Computed values

Ti8Ir7Al15 (Imm2) was studied in DFT-r2SCAN, where its B_0 equals 175 GPa.
RaY₂Si₂O₇F₂ (P-1, No. 2) was studied in DFT-r2SCAN, where its energy above the hull (EAH) equals 0.0 meV/atom, its cohesion energy equals 6.54 eV atom⁻¹, its mass density equals 5.28 g/cm3 and its DFT+SOC formation energy equals -3.637 eV atom⁻¹.